DFT results

When In0.125Al0.875N/AlN on GaN(0001) is calculated with HSE06 + SOC (remark: this method failed a lab check: barrier for holes), the valence band step from AlN to In0.125Al0.875N is -0.021 eV.
When β-Al0.75In0.5Ga0.75O3/β-Al0.25Ga1.75O3 on β-Ga2O3(001) is calculated with a dielectric-dependent hybrid + SOC (remark: this method failed a lab check: barrier for holes), the valence band step from β-Al0.25Ga1.75O3 to β-Al0.75In0.5Ga0.75O3 is 0.116 eV.
When the LaGaO3/CaTiO3 interface on a (001) SrTiO3 substrate is calculated with a dielectric-dependent hybrid + SOC, the valence band step from CaTiO3 to LaGaO3 is -0.189 eV, the calculated band gap of LaGaO3 is 5.777 eV and the calculated band gap of CaTiO3 is 3.834 eV.
We ran a dielectric-dependent hybrid + SOC on the PbHfxTi1−xO3 (x = 0.5)/LaAlxSc1−xO3 (x = 0.5) interface on a (001) PbHf0.5Ti0.5O3 substrate and found that its valence band step from LaAl0.5Sc0.5O3 to PbHf0.5Ti0.5O3 is 1.003 eV, its calculated band gap of PbHf0.5Ti0.5O3 is 3.279 eV and its calculated band gap of LaAl0.5Sc0.5O3 is 6.211 eV.
We ran HSE06 + SOC on the AlxGa1−xN (x = 0.125)/GaN interface on a (0001) ZnO substrate (remark: this method failed a lab check: barrier for holes) and found that its valence band step from GaN to Al0.125Ga0.875N is -0.073 eV.
When the KxAg1−xTaO3 (x = 0.5)/SrZrO3 interface on a (001) PrScO3 substrate is calculated with a dielectric-dependent hybrid + SOC, the valence band step from SrZrO3 to K0.5Ag0.5TaO3 is 0.665 eV, the calculated band gap of K0.5Ag0.5TaO3 is 3.562 eV and the calculated band gap of SrZrO3 is 5.876 eV.
When the MgSe1−xTex (x = 0.4375)/InP1−xSbx (x = 0.4375) interface on a (110) MgSe0.5625Te0.4375 substrate is calculated with HSE06 + SOC, the valence band step from InP0.5625Sb0.4375 to MgSe0.5625Te0.4375 is -1.383 eV, the calculated band gap of MgSe0.5625Te0.4375 is 2.890 eV and the calculated band gap of InP0.5625Sb0.4375 is 0.497 eV.
When the GaAs1−xPx (x = 0.1875)/ZnxMg1−xS (x = 0.1875) interface on a (110) Ge substrate is calculated with HSE06 + SOC, the valence band step from Zn0.1875Mg0.8125S to GaAs0.8125P0.1875 is 2.312 eV, the calculated band gap of GaAs0.8125P0.1875 is 1.440 eV and the calculated band gap of Zn0.1875Mg0.8125S is 4.110 eV.
We ran HSE06 + SOC on Hg0.25Mg0.75S0.6875Te0.3125/InAs0.375P0.375Sb0.25 on InAs(110) and found that its valence band step from InAs0.375P0.375Sb0.25 to Hg0.25Mg0.75S0.6875Te0.3125 is -0.757 eV, its calculated band gap of Hg0.25Mg0.75S0.6875Te0.3125 is 1.661 eV and its calculated band gap of InAs0.375P0.375Sb0.25 is 0.369 eV.
We ran HSE06 + SOC on MgSe0.8125Te0.1875/In0.9375Al0.0625As0.9375P0.0625 on ZnSe0.3125Te0.6875(110) and found that its valence band step from In0.9375Al0.0625As0.9375P0.0625 to MgSe0.8125Te0.1875 is -1.327 eV, its calculated band gap of MgSe0.8125Te0.1875 is 2.998 eV and its calculated band gap of In0.9375Al0.0625As0.9375P0.0625 is 0.548 eV.
We ran HSE06 + SOC on Al0.375Ga0.625N/In0.1875Al0.375Ga0.4375N on GaN(0001) (remark: this method failed a lab check: barrier for holes) and found that its valence band step from In0.1875Al0.375Ga0.4375N to Al0.375Ga0.625N is -0.167 eV.
When the InP/GaP1−xSbx (x = 0.6875) interface on a (001) InP substrate is calculated with HSE06 + SOC, the valence band step from GaP0.3125Sb0.6875 to InP is -0.883 eV and the calculated band gap of InP is 1.384 eV.
We ran a dielectric-dependent hybrid + SOC on the SrHfxTi1−xO3 (x = 0.75)/KTaO3 interface on a (001) SrZrO3 substrate and found that its valence band step from KTaO3 to SrHf0.75Ti0.25O3 is -0.264 eV, its calculated band gap of SrHf0.75Ti0.25O3 is 4.769 eV and its calculated band gap of KTaO3 is 3.526 eV.
When the KTaO3/SrxPb1−xZrO3 (x = 0.5) interface on a (001) Ba0.5Ca0.5Zr0.5Sn0.5O3 substrate is calculated with a dielectric-dependent hybrid + SOC, the valence band step from Sr0.5Pb0.5ZrO3 to KTaO3 is -0.869 eV, the calculated band gap of KTaO3 is 3.598 eV and the calculated band gap of Sr0.5Pb0.5ZrO3 is 4.219 eV.
We ran HSE06 + SOC on Cd0.125Mg0.875Se/InP on InP(110) and found that its valence band step from InP to Cd0.125Mg0.875Se is -1.174 eV, its calculated band gap of Cd0.125Mg0.875Se is 3.155 eV and its calculated band gap of InP is 1.384 eV.
We ran HSE06 + SOC on the InAs/MgSe1−xTex (x = 0.1875) interface on a (110) InAs substrate and found that its valence band step from MgSe0.8125Te0.1875 to InAs is 1.293 eV, its calculated band gap of InAs is 0.300 eV and its calculated band gap of MgSe0.8125Te0.1875 is 2.889 eV.